Computed values

Within PBEsol, randomly distributed C interstitials in cubic Ta [Im-3m, cubic] (6.0 per 100 lattice sites) is found to have a D_calc of 16.7 g/cm³ and a (V − V_perfect)/V_perfect at equal number of lattice sites (uncertainty ≥ 0.5 pp) of 2.8 %.
Within rev-vdW-DF2, the reaction Ti(CH3)2Cp2* + H* → Ti(CH3)2(Cp)* + CpH* on Si-terminated C54-TiSi2(111) (remark: this method missed its lab check; only an estimate, as no saddle converged) is found to have a reaction barrier referenced to the separately adsorbed reactants of 2.04 eV.
gaseous Ti(OMe)3(SMe)⁻ (doublet, anion of: (methanethiolato)trimethoxotitanium) was studied in ωB97X-D3(BJ), where its highest Hirshfeld spin population on any one OMe ligand equals 0.05 and its Hirshfeld spin population on the methanethiolato ligand equals 0.05.
An O atom (bonded to 1 In, 1 Ga and 1 Zn; 1.73 Å from the defect) at interstitial H (charge -1; as a hydroxyl; nearest metals Zn at 2.3 Å, Ga at 2.3 Å, In at 2.6 Å, Ga at 2.7 Å and Ga at 3.2 Å) in amorphous InGaZnO4 was studied in LAK on r2SCAN geometries (remark: such values missed their lab check; a learned potential made the glass; it may ionize in a larger cell; metals trap two of the electrons, and in HSE06 such forms are almost never as stable as charge +1; includes a lasting rearrangement of the glass; the sign means little, as η is near 1), where its NQCC C_Q for ¹⁷O equals -4.08 MHz.
Within RPBE on rescaled rev-vdW-DF2 geometries, germanium incorporated at one Si lattice site 6.1 Å beneath the CoSi2(111) surface (Si-terminated) (remark: the same calculation in rev-vdW-DF2 missed its lab check on pure metals; the thin clean slab is slightly more stable with its upper planes slid) is found to have a Ge-for-Si substitution energy vs. solid germanium and silicon of 0.73 eV.
Within r2SCAN + a Boltzmann size-effect model, Heusler AlAu2Sc ((111) top surface, current in that plane and perpendicular to [10-1], single crystal with fully diffuse surfaces) (remark: not checked against measurements; its bulk resistivity comes from a calculation that missed its lab check; the phonons aren't converged; the lattice has imaginary phonons at 295 K in one or more functionals) is found to have a resistivity at 295 K for a film thickness of 5 nm of 55.8 μΩ cm, a resistivity at 295 K for a film thickness of 10 nm of 48.6 μΩ cm and a resistivity at 295 K for a film thickness of 20 nm of 45.3 μΩ cm.
ZnO (space group P63mc) with 2.08% Al occupancy of the Zn sites (8.8×10²⁰ Al atoms per cm³) (periodic array of neutral dopants, at the undoped r2SCAN lattice, no spin-orbit coupling) was studied in LAK on r2SCAN geometries (remark: not checked against measurements), where its electron–dopant scattering potential (rms matrix element × cell volume) for states 0.60 Å⁻¹ apart and 1.05 eV from the band edge equals 14 eV Å³.
Within r2SCAN + one-dimensional multiphonon theory with HSE06 coupling, substitutional nitrogen on the oxygen site in monoclinic HfO2 (on the O site with 3 Hf neighbours at a mean 2.08 Å, net spin 1 μB at charge +2 and 0 μB at charge +1, in a metastable form at charge +1) (remark: it has rearranged away from the named sites; one charge is never the lowest (negative U); the host also self-traps holes; from an extrapolated curve; other routes probably dominate; depends on where the coupling is taken; such values missed their lab check badly, and real capture can be far faster) is found to have a direct nonradiative multiphonon hole capture cross section at T = 300 K, initial charge state +1 of 6.9e-19 cm².